First-principles data

We ran DFT (r2SCAN) on RbHI2 in I4/mcm (in the unit cell of CsHI2) and found that its ⟨d_NN⟩ is 2.437 angstrom and its avg. NN distance at the Rb site (8 neighbors) is 3.979 angstrom.

We ran DFT-PBEsol on AlB2-type ScB2 (under uniaxial strain of +3% in the [0001] direction, other dimensions fixed) and found that its ⟨d_NN⟩ is 2.053 angstrom, its shortest Sc nearest-neighbour distance is 2.548 angstrom and its maximum distance from Sc to its first-shell neighbors is 2.548 angstrom.

When Zn4PbSe3Te2 in R3m (in the unit cell of CdZn4Se3Te2) is calculated with DFT (r2SCAN), the ⟨d_NN⟩ is 2.514 angstrom and the avg. NN distance at the Pb site (4 neighbors) is 3.023 angstrom.

We ran DFT (r2SCAN) on ordered Sn0.4Ge0.2Si0.4 in R-3m (under biaxial strain of +1.6% in the (0001) plane, other dimensions fixed) and found that its ⟨d_NN⟩ is 2.520 angstrom, its shortest Sn nearest-neighbour distance is 2.606 angstrom and its maximum distance from Sn to its first-shell neighbors is 2.848 angstrom.